formula; space group; system; method; remark; result
TaMo₅; Cmmm, orthorhombic; 15 GPa; rVV10; -; density of states within about 0.2 eV of the Fermi energy 0.493 states/eV per atom
VWTi2Si4; Pmm2; -; GGA-PBEsol; -; "density of states within about 0.2 eV of the Fermi energy 0.557 states/eV per atom; shear modulus (VRH average) 51.63 GPa; VRH-averaged elastic modulus E 141.0 GPa; VRH Poisson's ratio 0.365; longitudinal wave speed cL in a polycrystal 6.106 km s⁻¹; polycrystalline transverse sound velocity 2.814 km s⁻¹"
InGa₂; I4/mmm, tetragonal; -; HSEsol; -; "density of states within about 0.2 eV of the Fermi energy 0.304 states/eV per atom; average electron speed at the Fermi level 13.29 10⁵ m/s"
A15 Cr₃Pt; -; -; MS0; -; density of states within about 0.2 eV of the Fermi energy 1.411 states/eV per atom
HfTiPd; P4/nmm, tetragonal; -; HISS+SOC; -; density of states within about 0.2 eV of the Fermi energy 0.514 states/eV per atom
SrAuAs; P6̄m2, hexagonal; fixed SrAuP cell; HSE; -; density of states within about 0.2 eV of the Fermi energy 0.132 states/eV per atom
YPd5Sn; P4/mmm; -; r²SCAN; -; density of states within about 0.2 eV of the Fermi energy 0.177 states/eV per atom
TiTaNbRh; F4̄3m, cubic; fixed TiTaMoRh cell; MVS; -; density of states within about 0.2 eV of the Fermi energy 0.876 states/eV per atom
Al₅N₂P₂As; R3m, rhombohedral; -1% uniaxial strain parallel to [11̄00]; HLE17; -; density of states within about 0.2 eV of the Fermi energy 0.024 states/eV per atom
NbRu₄Al₃; Pmmm, orthorhombic; -; SCAN; -; density of states within about 0.2 eV of the Fermi energy 0.534 states/eV per atom
TiP-type MoC; -; 8 GPa; WC; -; density of states within about 0.2 eV of the Fermi energy 0.348 states/eV per atom
IrAl₂; Immm, orthorhombic; -; r2SCAN-L; -; "density of states within about 0.2 eV of the Fermi energy 0.183 states/eV per atom; average electron speed at the Fermi level 7.766 10⁵ m/s"
CaMn₂As₂; P2₁/m, monoclinic; -; GGA-PBEsol; doubtful; "density of states within about 0.2 eV of the Fermi energy 0.659 states/eV per atom; near-EF spin polarization -8.57 %; highest spin moment of any atom 2.486 Bohr magnetons"
TaNbPd₂; P4/mmm, tetragonal; -; optB88-vdW; -; density of states within about 0.2 eV of the Fermi energy 0.824 states/eV per atom
Hf2TiC2; R-3m; -; r²SCAN; -; "density of states within about 0.2 eV of the Fermi energy 0.445 states/eV per atom; direction-averaged Drude plasma frequency 3.498 eV; basal-plane Drude plasma energy ħω_p 3.726 eV; ωp ∥ c 2.992 eV; product of resistivity and electron mean free path, averaged over directions 17.43 10⁻¹⁶ Ω m²; basal-plane resistivity scaling figure of merit (ρ0λ) 15.23 10⁻¹⁶ Ω m²"
ZrTiSe₂Te₂; P3m1, trigonal; -; r2SCAN+SOC; -; density of states within about 0.2 eV of the Fermi energy 0.302 states/eV per atom
Sr₂Au; Pnnm, orthorhombic; ε_biax = -1.2% in the (010) plane; HSE; -; "density of states within about 0.2 eV of the Fermi energy 0.550 states/eV per atom; energy relative to the unstrained structure 1.320 meV/atom; mean in-plane stress σ∥ (positive = tensile) -0.354 GPa"
Zr₆CoIn₂; P6̄2m, hexagonal; -; HSE; -; "density of states within about 0.2 eV of the Fermi energy 0.963 states/eV per atom; shear modulus (VRH average) 53.07 GPa; VRH-averaged elastic modulus E 136.7 GPa; single-crystal elastic constant C11 177.6 GPa; single-crystal elastic constant C12 84.72 GPa; single-crystal elastic constant C13 64.85 GPa"
Zr₃S₅Te; P3m1, trigonal; -1.5% uniaxial strain parallel to [112̄0]; DFT-LDA; -; "density of states within about 0.2 eV of the Fermi energy 0.205 states/eV per atom; energy relative to the unstrained structure 1.815 meV/atom; uniaxial normal stress (compression negative) -1.884 GPa"
A15 Ta₃Au; Pm3̄n, cubic; -; DFT-LDA; -; density of states within about 0.2 eV of the Fermi energy 1.378 states/eV per atom
Co2NbSi2; I4/mmm; +0.8% biaxial strain in the (100) plane; r²SCAN; -; "density of states within about 0.2 eV of the Fermi energy 0.447 states/eV per atom; energy relative to the unstrained structure 1.978 meV/atom; mean in-plane stress σ∥ (positive = tensile) 3.139 GPa"
NbRu₃; I4/mmm, tetragonal; fixed NbAl₃ cell; AM05; -; "density of states within about 0.2 eV of the Fermi energy 1.285 states/eV per atom; average electron speed at the Fermi level 3.728 10⁵ m/s"
TiMo₂CN₂; P3m1, trigonal; -; BEEF-vdW; doubtful: the cells may be in different spin or electronic states, so their differences needn't come from the stated change; density of states within about 0.2 eV of the Fermi energy 0.349 states/eV per atom
Y4PAsBi2; P2/m; on the lattice of Sc4PAsBi2; r²SCAN; -; density of states within about 0.2 eV of the Fermi energy 0.160 states/eV per atom